Crystal & Space group & Case & Theory & Result \\
\hline
Ce$_2$Pt$_2$CdPb & Cm & +1.5% equibiaxial strain in (001) & DFT-PBE & longest distance from Ce to its first shell of neighbours 3.013 Å; strain normal to the (001) plane -1.060 % \\
CeNi$_4$Si & Cmmm & -0.75% equibiaxial strain in (001) & DFT-PBE & longest distance from Ce to its first shell of neighbours 3.234 Å; strain normal to the (001) plane 0.626 % \\
Ce2ZrO6 & Immm & +1.5% biaxial strain in the (100) plane & DFT-PBE & longest distance from Ce to its first shell of neighbours 2.407 Å; strain normal to the (100) plane -1.390 % \\
Gd$_3$CeO$_4$ & Amm2 & pressurized to 15 GPa & DFT-PBE & longest distance from Ce to its first shell of neighbours 2.248 Å; change in volume -11.70 % \\